formula  method  remark  result
amorphous Sn0.35In0.26Ga0.24Si0.15O1.75  r2SCAN+rVV10  a learned potential made the glass  cv (harmonic, 100 K) 0.173 kJ/(kg K); cv (harmonic, 150 K) 0.259 kJ/(kg K); cv (harmonic, 200 K) 0.326 kJ/(kg K); cv (harmonic, 250 K) 0.378 kJ/(kg K); cv (harmonic, 300 K) 0.417 kJ/(kg K); cv (harmonic, 400 K) 0.469 kJ/(kg K)
amorphous As19Se81  r2SCAN+rVV10  a learned potential made the glass  cv (harmonic, 500 K) 0.313 kJ/(kg K); cv (harmonic, 600 K) 0.315 kJ/(kg K)
amorphous Si0.92P0.08O2.04  r2SCAN+rVV10  a learned potential made the glass  cv (harmonic, 500 K) 0.967 kJ/(kg K); cv (harmonic, 600 K) 1.03 kJ/(kg K)
amorphous Co48Fe30P22  r²SCAN  a learned potential made the glass  cv (harmonic, 100 K) 0.239 kJ/(kg K); cv (harmonic, 150 K) 0.333 kJ/(kg K); cv (harmonic, 200 K) 0.385 kJ/(kg K); cv (harmonic, 250 K) 0.414 kJ/(kg K); cv (harmonic, 300 K) 0.433 kJ/(kg K); cv (harmonic, 400 K) 0.453 kJ/(kg K)
amorphous Ge0.23P0.07Se0.39S0.31  r2SCAN+rVV10  a learned potential made the glass  cv (harmonic, 500 K) 0.403 kJ/(kg K); cv (harmonic, 600 K) 0.408 kJ/(kg K)
amorphous SiMgOxNy (Si:Mg = 90:10, O:N = 75:25)  r2SCAN+rVV10  a learned potential made the glass  cv (harmonic, 100 K) 0.237 kJ/(kg K); cv (harmonic, 150 K) 0.392 kJ/(kg K); cv (harmonic, 200 K) 0.525 kJ/(kg K); cv (harmonic, 250 K) 0.639 kJ/(kg K); cv (harmonic, 300 K) 0.734 kJ/(kg K); cv (harmonic, 400 K) 0.878 kJ/(kg K)
amorphous Co0.56Zr0.11Ge0.14P0.19  r²SCAN  a learned potential made the glass  cv (harmonic, 500 K) 0.406 kJ/(kg K); cv (harmonic, 600 K) 0.411 kJ/(kg K)
amorphous Nb47Ti47Si6 oxide  r2SCAN+rVV10  a learned potential made the glass  cv (harmonic, 500 K) 0.681 kJ/(kg K); cv (harmonic, 600 K) 0.707 kJ/(kg K)